DFT results

With rev-vdW-DF2, we obtain for the dissociation of adsorbed CH2CF2 into adsorbed CHCF2 and H on Ir(100) (remark: this method missed its lab check) an Ea from the adsorbed reactant of 0.41 eV and a transition-state energy relative to the gas-phase reactant of -1.25 eV.

Calculations on N on O's site next to interstitial Li in monoclinic HfO2 (P21/c) (charge -1, spin 1/2, on the O site with 4 Hf at a mean 2.20 Å, about C1 symmetry) with PBEsol on HSE06 geometries (remark: this charge is never the stable one) yield a total net spin on hafnium atoms of 0.55 electrons, a total net spin on lithium atoms of 0.13 electrons, a total net spin on nitrogen atoms of 0.00 electrons and a total net spin on oxygen atoms of 0.32 electrons.

With RPBE//rev-vdW-DF2, we obtain for the reaction HI* → H* + I* on Ru(0001) precovered with 0.6 cymene per nm² (1.59 nm² cell, cymene: p-cymene) (remark: not checked against measurements; an adsorbed state may be short-lived) a reaction energy with each species adsorbed separately of -2.15 eV.

With r2SCAN+rVV10, we obtain for a shorted capacitor of tetragonal (P4mm) PbTiO3 (001) between Pt(001) electrodes (17 cation planes thick, ending in TiO2, fcc Pt strained to fit the film, abrupt single-domain model, with Al in place of all the outermost cations at its top interface, polarized toward the top interface, reached by spontaneous reversal from the opposite polarity, planes counted from the interface that the polarization points away from) (remark: not checked against measurements) an average atoms-in-molecules (AIM) charge per cation in cation layer 13 of 2.30 e, an average atoms-in-molecules (AIM) charge per cation in cation layer 14 of 1.43 e, an average atoms-in-molecules (AIM) charge per cation in cation layer 15 of 2.31 e, an average atoms-in-molecules (AIM) charge per cation in cation layer 16 of 1.40 e and an average atoms-in-molecules (AIM) charge per cation in cation layer 17 of 2.49 e.

Calculations on SiGe (F-43m) at 6.25% Mg occupancy of the Ge site (1.5×10²¹ Mg atoms per cm³) (non-SOC calculation, ordered alloy host at its undoped r2SCAN lattice constants, periodic neutral impurity array) with HSE06 on r2SCAN geometries (remark: not checked against measurements; unreliable, as the coarse k-mesh may polarize the carriers falsely; its carriers are neither clearly free nor bound) yield a total spin moment per impurity of 2 μ_B, a Mg local moment of 0.06 μ_B and a spin moment on the atoms adjacent to Mg of 0.44 μ_B.

With r²SCAN, we obtain for an O atom (bonded to 4 Ga; 3.53 Å from the defect) at interstitial H (charge +1; as a hydroxyl; nearest metals Ga at 2.3 Å, Ga at 2.6 Å, Ga at 2.8 Å, Ga at 2.8 Å and Ga at 2.8 Å) in non-crystalline In-Ga oxide of metal composition In:Ga = 1:5 (remark: not checked against measurements; a learned potential made the glass; without the cell's charged background, about 0.2 eV higher per unit of positive charge; with the core hole its sign may differ) an initial-state oxygen 1s core-electron binding energy minus its mean value in the film without defects of 0.09 eV and an initial-state chemical shift of the O 1s XPS binding energy from the same atom's defect-free value of 0.01 eV.

Calculations on the etch step (*Si)(*SiH)2SiH → the surface without it + SiH2(g) (SiH2 leaving, with its neighbour's H) on slab of Si(110) whose top-layer atoms are each capped with one H (A_cell = 1.25 nm²) with RPBE//r2SCAN+rVV10 (remark: r2SCAN+rVV10 missed its lab check on barriers; a spin crossing wasn't calculated; for the first to leave a perfect terrace; the products lie above the transition state; the saddle covers only part of the step) yield a largest forward energy span between any two states of the reaction profile, including desorption of 4.64 eV.

With r2SCAN ΔSCF, we obtain for La on Zr's site next to Y on Zr's site in monoclinic ZrO2 (P21/c) (charge 0, atom: Y with 7 O at 2.13 to 2.47 Å, part of the defect) (remark: such values missed their lab check, which had only other elements) an Y 3d core-level shift with respect to Y_Zr in the -1 charge state of 0.48 eV, an Y 3d initial-state CLS vs. Y_Zr (q = -1) of 0.46 eV and a core-hole screening contribution to the Y 3d binding-energy shift with respect to substitutional Y_Zr with charge -1 of 0.02 eV.